Relaxed structures from a DFT study of interstitial Ge near the interface of HfO2/SiO2 on Si0.75Ge0.25(001) strained to Si

They can include metastable forms and reference structures, such as a clean host or a free molecule. Learned potentials proposed many of the starting structures, and made any amorphous part.

A periodic cell (Ge23H4Hf33O130Si100, charge +2), relaxed in r2SCAN:
290
Lattice="10.8885 0 0 0 10.8885 0 1.0626 -0.3853 38.1647" pbc="T T T"
H 8.268 2.65 0.107
O 2.807 2.84 0.117
Si 9.438 3.948 0.101
Si 4.053 3.891 0.182
Si 2.173 7.182 0.228
O 8.384 8.087 0.167
Si 9.5 9.266 0.162
Si 1.598 1.772 0.324
Si 4.18 9.499 0.279
Si 7.237 6.964 0.413
Si 7.241 1.504 0.455
Ge 0.135 5.491 0.824
Si 0.322 8.226 1.465
Si 8.528 0.006 1.64
Ge 2.861 0.105 1.55
Si 5.648 2.789 1.596
Si 3.133 5.566 1.619
Ge 5.636 8.211 1.636
Ge 0.059 2.82 1.737
Si 8.358 5.381 1.7
Si 4.299 1.417 2.972
Ge 1.626 4.229 3.017
Ge 9.784 6.88 3.014
Si 1.57 9.572 2.986
Ge 7.023 9.638 3.015
Si 9.724 1.361 3.139
Si 6.991 4.086 3.076
Si 4.372 6.863 3.124
Si 0.26 0.024 4.428
Si 5.626 0.088 4.395
Si 8.355 2.745 4.449
Ge 2.986 2.766 4.421
Si 2.938 8.236 4.393
Si 0.245 5.533 4.452
Si 5.709 5.494 4.466
Ge 8.369 8.25 4.453
Si 1.595 1.396 5.808
Si 6.994 1.398 5.777
Si 9.761 4.123 5.788
Si 4.326 4.153 5.793
Si 1.603 6.885 5.776
Si 4.311 9.581 5.787
Si 9.786 9.591 5.794
Si 7.047 6.834 5.854
Ge 8.383 0.047 7.164
Si 2.979 0.07 7.177
Ge 5.643 2.748 7.173
Si 0.228 2.764 7.176
Ge 2.952 5.518 7.174
Si 8.436 5.494 7.189
Ge 0.207 8.184 7.181
Si 5.672 8.217 7.186
Si 1.577 4.134 8.549
Si 4.306 1.4 8.595
Si 9.759 1.409 8.55
Ge 7.027 4.146 8.567
Si 9.745 6.833 8.605
Si 4.341 6.852 8.575
Ge 1.594 9.595 8.557
Si 7.033 9.56 8.57
Si 11.054 0.027 9.932
Si 5.708 0.052 9.94
Si 2.967 2.822 9.917
Ge 8.377 2.727 9.985
Si 5.657 5.496 9.973
Si 11.12 5.478 9.951
Ge 2.979 8.202 9.983
Si 8.379 8.208 9.959
Si 1.576 1.418 11.144
Si 9.728 4.145 11.297
Si 1.577 6.827 11.34
Si 7.011 6.854 11.31
Si 4.398 9.585 11.301
Si 7.015 1.359 11.413
Si 4.329 4.133 11.375
Si 9.712 9.563 11.368
Ge 2.979 0.13 12.534
Ge 11.073 2.678 12.569
Ge 8.357 5.497 12.727
Si 2.99 5.552 12.72
Si 11.11 8.196 12.7
Si 8.346 -0.012 12.817
Si 5.678 2.75 12.784
Ge 5.701 8.21 12.776
Ge 1.574 4.094 13.9
Si 1.664 9.608 13.881
Si 4.304 1.35 14.101
Si 9.78 1.331 14.073
Si 9.765 6.868 14.105
Si 7.002 4.116 14.179
Si 4.246 6.929 14.198
Ge 7.045 9.542 14.374
Si 0.553 0.178 15.317
Si 2.644 2.52 15.257
Si 10.938 5.228 15.272
Si 8.724 2.973 15.35
Si 3.264 8.781 15.379
Si 5.065 10.438 15.434
Si 5.843 5.767 15.475
O 1.573 1.383 15.735
Si 8.264 7.845 15.658
O 9.834 4.108 15.8
O 7.071 6.762 15.878
H 0.829 5.831 16.37
O 3.058 3.324 16.591
O 8.183 2.184 16.664
O 11.189 10.232 16.701
H 5.316 -0.016 16.837
O 2.466 8.639 16.825
O 5.108 5.423 16.878
O 8.902 8.084 17.141
Si 1.27 9.355 17.698
O 6.466 3.548 18.002
Si 2.584 3.384 18.146
O 10.029 5.902 18.146
Si 7.847 2.711 18.17
O 1.058 3.975 18.234
Si 5.312 4.647 18.284
Si 9.784 7.487 18.387
O 11.216 8.241 18.386
O 9.215 3.467 18.644
O 2.678 1.897 18.738
O 3.824 4.222 18.799
Si 10.491 4.487 18.822
O 1.965 10.267 18.826
O 7.421 1.499 19.119
O 5.961 5.562 19.445
Si 2.061 0.755 19.69
O 8.991 7.718 19.799
O 11.444 1.268 20.038
O 6.654 10.057 20.126
Si 7.517 0.532 20.406
O 10.713 4.738 20.385
O 9.117 0.252 20.57
O 2.925 0.557 21.029
Si 6.378 5.173 20.97
Si 10.376 1.02 21.204
O 7.82 4.51 21.231
Si 9.179 7.978 21.398
Hf 5.982 8.79 21.466
O 5.268 4.141 21.582
O 6.372 6.647 21.667
O 10.352 8.942 21.735
O 7.064 1.194 21.798
O 3.236 5.736 21.814
O 10.015 2.404 22.046
Hf 9.699 4.448 21.997
O 4.135 8.209 22.04
O 9.304 6.567 22.245
O 7.838 8.563 22.215
O 2.836 3.12 22.314
Si 3.873 4.343 22.343
O 1.534 7.679 22.297
O 11.029 0.265 22.482
Si 2.996 7.163 22.522
O 5.372 10.262 22.726
Hf 3.132 1.015 22.946
O 11.277 4.8 23.3
Hf 0.679 9.214 23.275
O 2.568 9.936 23.439
Hf 7.559 6.62 23.496
Hf 6.561 0.831 23.686
O 4.885 1.94 23.736
O 1.573 1.796 23.888
O 3.823 4.575 24.002
O 6.451 4.988 23.975
Hf 10.417 1.52 24.104
O 8.842 4.842 24.102
O 8.39 1.963 24.156
O 3.325 7.182 24.199
O 5.859 7.593 24.201
Hf 1.829 3.809 24.325
Hf 4.419 9.17 24.275
O 11.445 7.805 24.808
Hf 10.412 6.011 24.886
O 8.713 7.43 24.946
O 10.617 10.582 24.88
O 6.2 10.125 25.038
Hf 5.016 5.9 25.137
O 3.693 0.319 25.207
Hf 7.486 3.584 25.164
O 10.976 3.054 25.407
O 1.359 5.456 25.624
O 6.561 1.647 25.698
Hf 4.52 2.181 25.869
O 2.694 2.991 26.054
O 5.568 3.99 26.087
Hf 2.134 7.294 26.159
O 3.693 8.751 26.179
O 6.678 6.247 26.478
O 3.737 5.998 26.666
O 8.586 9.74 26.673
O 9.768 5.964 26.763
Hf 6.805 -0.272 26.898
Hf 8.276 7.558 26.934
Hf 10.502 10.399 26.93
O 1.43 0.755 27.005
O 1.253 9.093 27.018
Hf 2.997 10.454 27.045
O 7.972 3.725 27.062
O 9.899 1.429 27.18
Hf 0.909 2.692 27.297
O 4.66 0.873 27.505
O 6.475 8.787 27.699
Hf 6.481 4.885 28.037
O 1.909 6.87 28.224
O 9.947 7.907 28.18
O 7.236 1.102 28.341
O 10.36 3.881 28.368
Hf 8.846 2.461 28.524
O 2.208 3.756 28.478
O 4.872 3.641 28.606
Hf 3.346 5.438 28.64
O 8 6.128 28.704
Hf 9.93 5.823 28.892
O 5.19 6.357 28.999
O 2.739 9.688 29.008
O 10.591 10.301 29.02
Hf 11.694 8.481 29.12
Hf 5.563 1.848 29.338
O 0.883 1.836 29.513
Hf 5.736 8.293 29.516
O 7.264 3.434 29.555
O 5.373 10.448 29.799
O 3.696 1.478 30.056
O 11.033 6.904 30.278
O 9.23 1.834 30.43
Hf 2.317 2.935 30.354
O 2.859 5.084 30.538
O 7.348 8.138 30.503
Hf 10.862 0.454 30.726
Hf 3.571 10.334 30.651
O 9.503 4.603 30.942
O 4.372 8.434 31.026
O 0.895 9.328 31.035
O 5.824 2.459 31.389
Hf 7.891 3.205 31.53
O 1.914 0.83 31.761
O 1.029 3.646 31.839
Si 7.675 8.374 32.063
O 3.475 3.356 32.222
Si 10.544 4.447 32.155
O 7.051 4.889 32.247
Hf 11.127 7.82 32.259
O 9.85 0.05 32.431
O 2.361 7.176 32.401
O 9.137 7.835 32.369
O 7.412 9.933 32.392
Hf 2.478 5.152 32.598
Si 4.802 2.571 32.652
O 7.782 1.686 32.811
O 11.196 5.772 32.804
O 3.196 9.813 32.841
O 6.474 7.563 32.905
Si 8.364 0.205 33.031
Si 2.723 0.445 33.136
O 4.229 1.104 33.075
O 4.696 5.916 33.101
Hf 4.036 7.927 33.055
Si 6.345 5.912 33.239
O 9.745 3.525 33.277
O 5.408 3.303 33.988
O 11.207 8.637 34.089
O 1.903 0.745 34.468
O 2.418 5.18 34.589
O 8.187 -0.032 34.654
O 7.147 5.815 34.672
Si 9.932 3.344 34.919
O 3.393 7.634 34.947
O 11.468 2.831 35.292
O 9.268 7.387 35.425
O 8.786 2.363 35.508
O 3.453 2.529 35.513
Si 5.079 2.773 35.494
O 9.555 4.807 35.5
Si 10.757 8.074 35.508
Si 1.933 1.917 35.584
Si 8.448 6.005 35.622
Si 2.451 6.46 35.555
Si 7.729 1.126 35.666
O 6.137 1.529 35.65
O 11.838 6.95 35.972
O 10.786 9.194 36.742
O 5.442 3.77 36.754
O 2.972 5.935 37.038
O 1.867 1.218 37.061
O 7.837 5.98 37.143
O 7.926 0.517 37.168
H 5.927 9.735 37.289
O 4.156 8.025 37.882

A periodic cell (Ge23H4Hf33O130Si100, charge +2), relaxed in r2SCAN:
290
Lattice="10.8885 0 0 0 10.8885 0 1.0626 -0.3853 38.1647" pbc="T T T"
O 8.322 8.153 0.146
Si 1.803 1.959 0.242
Si 9.487 9.295 0.205
Si 4.048 9.411 0.273
Si 7.261 6.96 0.383
Si 1.963 7.066 0.358
Si 7.509 1.847 0.533
Si 9.178 3.598 0.502
Ge 4.31 4.133 0.596
Ge 2.891 0.169 1.539
Si 0.226 8.168 1.563
Ge 5.583 8.167 1.605
Si 8.52 0.073 1.663
Ge 0.15 2.788 1.736
Ge 8.342 5.399 1.79
Si 5.771 2.749 1.865
Si 2.954 5.583 1.905
Si 4.306 1.378 3.046
Si 9.804 6.827 3.017
Si 1.552 9.604 2.958
Ge 7.005 9.619 2.963
Ge 1.48 4.228 3.128
Si 9.816 1.337 3.158
Si 4.341 6.896 3.197
Si 6.992 4.144 3.263
Ge 2.934 2.771 4.45
Ge 8.388 8.197 4.407
Si 2.924 8.302 4.43
Si 0.281 -0.001 4.492
Si 5.628 0.031 4.454
Si 8.423 2.745 4.498
Si 0.149 5.545 4.556
Si 5.662 5.532 4.583
Si 7.01 1.39 5.778
Si 4.275 4.15 5.834
Si 1.581 6.905 5.781
Si 9.757 9.562 5.791
Si 1.589 1.395 5.865
Si 9.735 4.125 5.895
Si 7.044 6.874 5.894
Si 4.292 9.588 5.862
Ge 8.374 0.03 7.195
Si 2.97 0.086 7.247
Ge 5.636 2.745 7.192
Si 0.23 2.761 7.246
Ge 2.911 5.524 7.219
Si 5.661 8.226 7.249
Ge 11.076 8.19 7.22
Si 8.396 5.508 7.259
Si 4.308 1.414 8.637
Si 9.743 1.397 8.582
Si 1.561 4.142 8.607
Ge 6.994 4.148 8.604
Si 4.323 6.845 8.604
Si 9.733 6.839 8.647
Ge 1.573 9.598 8.594
Si 7.021 9.569 8.616
Si 11.038 0.027 9.985
Si 5.699 0.063 9.991
Ge 8.359 2.722 10.023
Si 2.966 2.831 9.966
Si 5.628 5.491 10.027
Si 11.103 5.483 10.004
Ge 2.961 8.201 10.023
Si 8.37 8.216 10.004
Si 1.566 1.423 11.176
Si 9.708 4.145 11.327
Si 6.994 6.858 11.338
Si 4.383 9.585 11.328
Si 4.312 4.136 11.431
Si 1.562 6.832 11.382
Si 9.696 9.568 11.414
Si 7.001 1.366 11.458
Ge 2.962 0.129 12.576
Ge 11.063 2.681 12.608
Si 11.094 8.199 12.744
Si 5.663 2.752 12.834
Ge 8.336 5.495 12.764
Si 2.971 5.557 12.766
Ge 5.688 8.218 12.814
Si 8.332 -0.005 12.862
Ge 1.556 4.101 13.937
Si 1.649 9.61 13.918
Si 4.29 1.347 14.138
Si 9.772 1.334 14.106
Si 9.746 6.865 14.134
Si 6.987 4.121 14.216
Si 4.232 6.936 14.227
Ge 7.029 9.549 14.41
Si 2.628 2.521 15.291
Si 10.924 5.233 15.312
Si 0.54 0.181 15.358
Si 8.714 2.977 15.382
Si 3.249 8.781 15.414
Si 5.827 5.773 15.508
Si 5.052 10.441 15.479
Si 8.248 7.847 15.687
O 1.556 1.389 15.775
O 9.822 4.11 15.834
O 7.053 6.767 15.913
H 0.819 5.846 16.401
O 3.054 3.335 16.612
O 8.164 2.182 16.684
O 11.176 10.225 16.732
H 5.306 -0.017 16.882
O 5.081 5.425 16.9
O 2.448 8.623 16.852
O 8.896 8.092 17.16
Si 1.257 9.344 17.727
O 6.449 3.551 18.015
Si 7.828 2.712 18.191
Si 2.572 3.386 18.167
O 1.043 3.971 18.239
O 10.008 5.897 18.15
Si 5.296 4.65 18.307
Si 9.77 7.481 18.406
O 11.205 8.229 18.412
O 2.672 1.893 18.739
O 9.201 3.462 18.659
O 3.808 4.225 18.825
Si 10.477 4.484 18.833
O 1.962 10.261 18.84
O 7.397 1.493 19.123
O 5.955 5.573 19.45
Si 2.059 0.753 19.697
O 8.969 7.715 19.807
O 11.443 1.269 20.038
O 6.653 10.043 20.123
Si 7.513 0.518 20.403
O 10.712 4.746 20.389
O 9.117 0.253 20.55
O 2.93 0.551 21.026
Si 6.384 5.177 20.972
Si 10.369 1.02 21.2
O 7.823 4.505 21.215
Si 9.173 7.98 21.403
Hf 5.979 8.783 21.472
O 5.272 4.139 21.571
O 6.384 6.65 21.665
O 10.356 8.938 21.72
O 7.068 1.181 21.794
O 3.235 5.731 21.802
O 10.014 2.405 22.039
Hf 9.695 4.447 22.002
O 4.128 8.201 22.012
O 9.299 6.567 22.242
O 7.84 8.571 22.225
O 2.839 3.114 22.299
Si 3.874 4.339 22.328
O 1.527 7.667 22.294
O 11.015 0.26 22.477
Si 2.993 7.158 22.51
O 5.358 10.262 22.721
Hf 3.136 1.004 22.943
O 11.284 4.807 23.286
Hf 0.676 9.208 23.271
O 2.564 9.926 23.424
Hf 7.565 6.63 23.501
Hf 6.565 0.818 23.681
O 4.889 1.936 23.716
O 1.573 1.79 23.87
O 6.454 4.992 23.946
O 3.826 4.572 23.986
Hf 10.419 1.51 24.105
O 8.395 1.952 24.14
O 8.848 4.843 24.092
O 3.331 7.182 24.187
O 5.857 7.6 24.182
Hf 1.83 3.808 24.303
Hf 4.411 9.171 24.274
O 11.457 7.805 24.81
Hf 10.424 6.011 24.88
O 8.736 7.438 24.933
O 10.632 10.57 24.87
O 6.208 10.113 25.027
Hf 7.483 3.58 25.134
Hf 5.018 5.898 25.117
O 3.695 0.305 25.187
O 10.983 3.063 25.383
O 1.373 5.454 25.612
O 6.561 1.643 25.676
Hf 4.521 2.179 25.83
O 2.698 2.987 26.029
O 5.574 3.986 26.052
Hf 2.144 7.289 26.161
O 3.702 8.749 26.18
O 6.697 6.248 26.439
O 3.756 6.001 26.658
O 8.602 9.739 26.651
O 9.783 5.969 26.754
Hf 8.295 7.561 26.922
Hf 10.517 10.398 26.924
Hf 6.816 10.594 26.883
O 1.446 0.755 26.988
O 7.989 3.738 27.018
O 1.269 9.094 27.02
O 9.914 1.433 27.133
Hf 3.001 10.444 27.057
Hf 0.92 2.697 27.27
O 4.671 0.865 27.464
O 6.515 8.764 27.695
Hf 6.497 4.901 28.007
O 1.931 6.877 28.223
O 9.961 7.908 28.175
O 7.261 1.103 28.29
O 10.372 3.886 28.33
Hf 8.865 2.471 28.479
O 2.212 3.773 28.45
O 4.876 3.659 28.556
Hf 3.37 5.448 28.64
O 8.002 6.161 28.686
Hf 9.937 5.824 28.889
O 5.22 6.363 28.999
O 2.736 9.702 29.036
O 10.589 10.307 29.005
Hf 11.694 8.482 29.126
Hf 5.567 1.853 29.225
O 0.868 1.832 29.482
O 7.289 3.464 29.485
Hf 5.815 8.286 29.536
O 5.407 10.42 29.732
O 3.702 1.464 29.988
Hf 2.317 2.916 30.299
O 11.052 6.891 30.271
O 9.225 1.841 30.391
O 2.899 5.071 30.534
O 7.433 8.234 30.537
Hf 10.841 0.454 30.724
Hf 3.646 10.331 30.652
O 9.527 4.617 30.869
O 11.707 9.314 31.039
O 4.452 8.444 31.051
O 5.86 2.372 31.221
Hf 7.899 3.199 31.472
O 1.869 0.786 31.72
O 1.048 3.635 31.787
Si 10.57 4.453 32.079
Si 7.727 8.401 32.115
O 3.476 3.27 32.152
O 7.087 4.896 32.185
Hf 11.163 7.808 32.282
Si 4.795 2.41 32.438
O 2.409 7.122 32.398
O 9.175 7.819 32.425
O 9.857 0.111 32.475
O 7.457 9.93 32.548
Hf 2.512 5.099 32.594
O 4.218 0.921 32.792
O 7.779 1.712 32.761
O 11.236 5.751 32.765
O 3.094 9.708 32.836
O 6.5 7.56 32.887
Si 8.379 0.268 33.106
Si 2.673 0.357 33.077
O 4.76 5.875 33.119
Hf 4.062 7.886 33.074
O 9.768 3.536 33.194
Si 6.411 5.909 33.204
O 5.524 3.06 33.701
O 11.281 8.671 34.097
O 1.963 0.73 34.447
O 2.429 5.182 34.587
O 7.316 5.847 34.596
O 8.169 0.169 34.746
Si 10.038 3.428 34.828
O 3.479 7.57 34.989
Si 5.106 2.912 35.248
O 11.548 2.858 35.178
O 3.516 2.563 35.305
O 9.783 4.936 35.356
Si 2.012 1.963 35.504
O 8.841 2.574 35.474
Si 8.621 6.052 35.54
O 9.341 7.486 35.452
Si 10.849 8.143 35.538
Si 2.489 6.43 35.601
Si 7.788 1.367 35.754
O 6.217 1.861 35.821
O 5.311 4.393 35.837
O 1.015 6.999 35.993
O 10.859 9.231 36.795
O 1.998 1.365 37.019
Si 5.572 5.486 37.011
O 2.942 5.857 37.104
O 8.004 5.88 37.079
H 5.728 9.51 37.178
O 8.079 0.858 37.265
H 10.693 3.693 37.348
O 4.087 2.582 38.105
O 3.863 8.023 38.122

A periodic cell (Ge23H4Hf33O130Si100, charge +1, net moment 1 μB), relaxed in r2SCAN:
290
Lattice="10.8885 0 0 0 10.8885 0 1.0626 -0.3853 38.1647" pbc="T T T"
Ge 10.416 5.378 0.006
O 2.797 2.769 0.126
Si 4.011 3.858 0.227
O 8.186 8.245 0.182
Si 9.445 9.274 0.201
Si 1.573 1.717 0.338
Si 1.998 7.069 0.274
Si 4.088 9.395 0.312
Si 9.148 3.451 0.409
Si 7.193 6.978 0.391
Si 7.44 1.749 0.476
Si 0.231 8.142 1.499
Ge 2.83 0.05 1.573
Si 5.647 2.766 1.614
Si 3.022 5.496 1.645
Si 8.491 0.037 1.662
Ge 5.566 8.138 1.662
Ge 10.903 2.658 1.812
Ge 8.309 5.384 1.754
Si 4.28 1.375 2.962
Ge 1.516 4.171 2.976
Si 9.799 6.809 2.981
Si 1.502 9.514 2.984
Ge 6.993 9.59 2.979
Si 6.926 4.042 3.133
Si 4.302 6.77 3.122
Si 9.734 1.232 3.233
Si 5.597 0.027 4.396
Ge 2.909 2.731 4.381
Si 0.183 5.482 4.439
Si 2.891 8.18 4.384
Ge 8.39 8.166 4.386
Si 8.338 2.685 4.462
Si 5.653 5.449 4.509
Si 0.25 10.807 4.515
Si 6.959 1.346 5.777
Si 1.576 1.352 5.822
Si 4.258 4.089 5.789
Si 9.72 4.083 5.794
Si 1.549 6.828 5.76
Si 7.027 6.813 5.831
Si 4.266 9.531 5.779
Si 9.735 9.499 5.818
Si 2.952 0.024 7.187
Ge 8.345 -0.009 7.171
Ge 5.597 2.7 7.172
Si 11.087 2.721 7.178
Ge 2.901 5.465 7.176
Si 8.394 5.457 7.19
Ge 11.059 8.114 7.204
Si 5.644 8.179 7.179
Si 9.726 1.362 8.544
Si 4.278 1.351 8.605
Si 1.537 4.09 8.562
Ge 6.987 4.105 8.556
Si 4.306 6.806 8.556
Si 9.708 6.775 8.623
Ge 1.558 9.547 8.556
Si 6.994 9.516 8.579
Si 11.024 -0.014 9.933
Si 2.937 2.777 9.923
Si 5.68 0.012 9.956
Ge 8.347 2.687 9.98
Si 11.088 5.428 9.972
Si 5.62 5.454 9.968
Ge 2.952 8.159 9.979
Si 8.348 8.166 9.966
Si 1.543 1.377 11.148
Si 9.694 4.098 11.306
Si 1.551 6.791 11.344
Si 6.974 6.813 11.307
Si 4.364 9.544 11.305
Si 6.989 1.326 11.417
Si 4.298 4.097 11.377
Si 9.682 9.528 11.37
Ge 2.946 0.089 12.537
Ge 11.049 2.638 12.575
Si 2.966 5.519 12.724
Ge 8.323 5.458 12.725
Si 11.085 8.165 12.702
Si 8.325 -0.041 12.821
Si 5.651 2.717 12.786
Ge 5.674 8.176 12.777
Ge 1.552 4.059 13.902
Si 1.634 9.577 13.896
Si 4.278 1.315 14.097
Si 9.759 1.298 14.085
Si 9.736 6.834 14.096
Si 6.973 4.084 14.186
Si 4.223 6.897 14.203
Ge 7.024 9.509 14.372
Si 0.536 0.158 15.33
Si 2.63 2.491 15.256
Si 8.704 2.948 15.348
Si 10.914 5.199 15.26
Si 3.245 8.753 15.38
Si 5.046 10.406 15.429
Si 5.826 5.745 15.474
Si 8.248 7.817 15.652
O 1.557 1.363 15.754
O 9.811 4.084 15.806
O 7.057 6.733 15.893
H 0.8 5.81 16.357
O 3.064 3.299 16.588
O 8.175 2.168 16.676
O 11.181 10.223 16.726
H 5.291 -0.051 16.834
O 2.462 8.627 16.842
O 5.091 5.411 16.885
O 8.898 8.06 17.135
Si 1.268 9.343 17.709
O 6.483 3.561 18.018
Si 2.594 3.365 18.14
Si 7.854 2.71 18.174
O 1.069 3.959 18.235
O 10.028 5.888 18.154
Si 5.314 4.646 18.29
Si 9.781 7.474 18.381
O 11.214 8.225 18.395
O 2.689 1.878 18.735
O 9.23 3.449 18.656
O 3.831 4.201 18.806
Si 10.504 4.474 18.82
O 1.96 10.249 18.85
O 7.418 1.506 19.129
O 5.955 5.572 19.449
Si 2.071 0.745 19.695
O 8.993 7.717 19.797
O 0.572 1.276 20.047
O 6.67 10.063 20.134
Si 7.531 0.539 20.41
O 10.735 4.732 20.383
O 9.132 0.263 20.567
O 2.937 0.56 21.036
Si 6.397 5.187 20.966
Si 10.388 1.031 21.207
O 7.841 4.526 21.222
Si 9.201 7.987 21.39
Hf 6.005 8.798 21.475
O 5.294 4.152 21.587
O 6.398 6.66 21.664
O 10.379 8.948 21.72
O 7.087 1.201 21.804
O 3.26 5.75 21.811
O 10.031 2.414 22.05
Hf 9.72 4.458 21.994
O 4.153 8.224 22.024
O 9.329 6.577 22.241
O 7.866 8.574 22.218
O 2.862 3.133 22.317
Si 3.897 4.358 22.343
O 1.555 7.689 22.296
O 11.033 0.273 22.488
Si 3.019 7.178 22.517
O 5.388 10.28 22.728
Hf 3.16 1.027 22.95
O 11.301 4.811 23.296
Hf 0.697 9.226 23.271
O 2.586 9.947 23.441
Hf 7.589 6.638 23.494
Hf 6.584 0.846 23.691
O 4.914 1.961 23.737
O 1.593 1.806 23.88
O 3.847 4.596 24
O 6.478 5.005 23.965
Hf 10.439 1.532 24.111
O 8.868 4.859 24.103
O 8.414 1.979 24.157
O 3.353 7.203 24.192
O 5.885 7.616 24.188
Hf 1.853 3.822 24.321
Hf 4.441 9.189 24.277
O 11.47 7.821 24.805
Hf 10.44 6.026 24.886
O 8.743 7.451 24.941
O 10.641 10.594 24.883
O 6.226 10.143 25.039
Hf 5.046 5.919 25.129
O 3.721 0.336 25.198
Hf 7.51 3.603 25.161
O 11.005 3.072 25.405
O 1.389 5.474 25.616
O 6.589 1.666 25.7
Hf 4.55 2.2 25.872
O 2.723 3.005 26.046
O 5.595 4.009 26.078
Hf 2.161 7.314 26.155
O 3.72 8.77 26.177
O 6.713 6.263 26.466
O 3.768 6.023 26.652
O 8.611 9.763 26.674
O 9.801 5.989 26.761
Hf 6.828 -0.248 26.901
Hf 8.308 7.58 26.932
Hf 10.528 10.417 26.936
O 1.458 0.774 26.993
O 1.282 9.114 27.012
Hf 3.023 10.473 27.044
O 8.004 3.749 27.054
O 9.929 1.45 27.175
Hf 0.943 2.713 27.301
O 4.694 0.885 27.498
O 6.498 8.806 27.686
Hf 6.518 4.908 28.036
O 1.95 6.899 28.216
O 9.979 7.935 28.176
O 7.273 1.126 28.338
O 10.395 3.907 28.355
Hf 8.883 2.488 28.522
O 2.246 3.787 28.464
O 4.912 3.659 28.597
Hf 3.386 5.467 28.63
O 8.031 6.16 28.698
Hf 9.963 5.847 28.901
O 5.234 6.381 28.987
O 2.766 9.723 29.003
O 10.625 10.329 29.021
Hf 0.839 8.506 29.122
Hf 5.608 1.875 29.349
O 0.93 1.861 29.497
Hf 5.779 8.321 29.511
O 7.304 3.459 29.553
O 5.417 10.479 29.795
O 3.738 1.503 30.043
Hf 2.365 2.965 30.341
O 11.079 6.93 30.269
O 9.279 1.868 30.422
O 2.917 5.114 30.52
O 7.401 8.203 30.486
Hf 3.609 10.364 30.646
Hf 10.905 0.484 30.73
O 9.546 4.652 30.9
O 4.401 8.46 30.995
O 0.926 9.357 31.033
O 5.861 2.493 31.393
Hf 7.94 3.225 31.537
O 1.954 0.857 31.749
O 1.071 3.689 31.798
Si 10.588 4.489 32.114
Si 7.725 8.403 32.054
O 3.514 3.381 32.209
O 7.101 4.911 32.232
O 9.179 7.837 32.343
Hf 11.174 7.861 32.279
O 9.888 0.09 32.428
O 2.402 7.217 32.409
O 7.467 9.95 32.425
Hf 2.525 5.187 32.581
Si 4.838 2.601 32.663
O 7.812 1.7 32.795
O 11.241 5.803 32.785
O 3.237 9.84 32.82
O 6.508 7.588 32.865
O 4.742 5.938 33.043
Hf 4.1 7.955 33.038
Si 8.41 0.233 33.058
Si 2.758 0.47 33.131
O 4.263 1.128 33.061
O 9.787 3.542 33.208
Si 6.386 5.937 33.215
O 5.431 3.322 34.008
O 11.184 8.747 34.067
O 1.924 0.764 34.453
O 2.515 5.21 34.551
O 7.182 5.865 34.644
O 8.243 0.02 34.682
Si 9.974 3.388 34.867
O 3.529 7.654 34.929
O 11.504 2.871 35.257
O 8.802 2.443 35.424
O 9.599 4.863 35.392
O 9.315 7.422 35.408
O 3.478 2.52 35.506
Si 5.104 2.778 35.521
Si 2.554 6.494 35.523
Si 10.796 8.13 35.493
Si 1.951 1.93 35.586
Si 8.49 6.041 35.597
Si 7.79 1.193 35.691
O 6.184 1.547 35.657
O 1.047 7.026 35.81
O 5.429 3.754 36.797
O 10.818 9.172 36.78
O 2.976 5.921 36.992
O 1.852 1.227 37.051
O 7.857 5.984 37.101
O 8.082 0.705 37.204
H 5.824 9.597 37.291
H 10.465 5.923 37.458
O 4.018 7.941 38.004
